Calculated properties

With harmonic transition-state theory on optB88-vdW//rev-vdW-DF2, we obtain for the reaction Rh(cyclo[CCH2CH2CHCHCH2CH2CH])(Cp)* → Rh(Cp)* + cyclo[CCH2CH2CHCHCH2CH2CH]* on Rh(100) (remark: the same calculation in rev-vdW-DF2 missed its lab check on barriers; the barrier may be too low, as DFT didn't follow the whole path; the barrier may be far too high, as the path may not begin at the reactant's lowest pose) a log10 of the reverse reaction rate per site in s⁻¹ at unit coverages and 300 °C of 4.6.
Calculations on a substitutional Te impurity at the Se site in orthorhombic Sb2Se3 (Wyckoff 4c, CN = 3 (Sb), d_avg = 2.87 Å) with DD-RSH-CAM (remark: a charge may not be stable; a further charge may be stable) yield an upper limit of the stable charge-state range of 2 e and a lowest stable net charge of 0.00 e.
Calculations on Al on Hf's site next to W on Hf's site in monoclinic HfO2 [P21/c] (charge -1, spin 1, about C1 symmetry, nucleus: Hf with 7 O at 2.04 to 2.25 Å, 3.45 Å from the atom with the most spin) with hybrid DFT (HSE06) yield a N↑ − N↓ in the atom's Voronoi cell of 0.005 electrons and a d contribution to the site's PAW-sphere spin magnetisation of 0.005 electrons.
Calculations on a substitutional Fe impurity at the Hf site in HfSiO4 [I41/amd, No. 141] (charge 0, spin 3, about C1 symmetry, nucleus: Fe with 6 O at 1.99 to 2.14 Å, part of the defect and with the most spin) with DD-PBE0 on HSE06 geometries (remark: the ground state is unsure) yield a N↑ − N↓ in the atom's Voronoi cell of 4.376 electrons.
Calculations on a surface Mo atom (bonded to 10 Mo, and to 2 C of the adsorbate; 0.1 Å above the adsorbate-free surface's top heavy atom) beside intact adsorbed 2,2,6,6-tetramethyl-3,5-heptanedione (enol) on adsorbate-free Mo(110) (adsorbate coverage of 0.65 per nm²) with RPBE ΔSCF on r2SCAN+rVV10 geometries (remark: its lab check passed, but had no case like this) yield a Mo 3d5/2 binding energy (referenced to the Fermi level, calibrated to one measured line) of 227.64 eV and a ΔE_B(Mo 3d5/2) relative to the substrate line of -0.26 eV.
Calculations on a pair made of a substitutional C impurity at the Al site and a substitutional Ca impurity at the Al site in α-Al2O3 [R-3c, No. 167] (charge -3, spin 1/2, about C1 symmetry, nucleus: O with 1 C at 1.46 Å and 3 Al at 1.88 to 2.07 Å, 1.46 Å from the atom with the most spin) with hybrid DFT (HSE06) yield a smallest-magnitude principal value of the ¹⁷O hyperfine tensor of -6.86 MHz, a ¹⁷O HFC principal value A_ii (second largest in magnitude) of -8.42 MHz, a ¹⁷O principal hyperfine coupling constant (largest in magnitude) of -35.2 MHz and a core contribution to the ¹⁷O Fermi contact term of 5.13 MHz.
Calculations on a Ga atom (bonded to 4 O; 3.83 Å from the defect) at interstitial H (charge -1; as H on metal; nearest metals Zn at 1.7 Å, Zn at 1.8 Å, Zn at 2.3 Å, Zn at 2.4 Å and Zn at 2.7 Å) in amorphous Ga-Zn oxide (Ga:Zn = 1:1) with HSE06 on r2SCAN geometries (remark: such values missed their lab check; a learned potential made the glass; usually not the lowest form at this charge; includes a lasting rearrangement of the glass) yield a gallium-71 quadrupolar coupling C_Q of -20.1 MHz.
Calculations on an interstitial Ge defect in the near-interface region of a HfO2/SiO2/Si0.75Ge0.25(001) stack with the Si0.75Ge0.25 strained to match Si (7.0 Å into the Si0.75Ge0.25 from interface 4, the lower (001) face of Si0.75Ge0.25 against SiO2, bonded to 2 Ge + 4 Si at charge +2, bonded to 3 Si at charge -2) with hybrid DFT (HSE06) (remark: one site in one model; this method missed its lab check) yield an isotropic 29Si hyperfine splitting constant of the atom bearing the most spin density, in the +1 charge state of -74.2 MHz.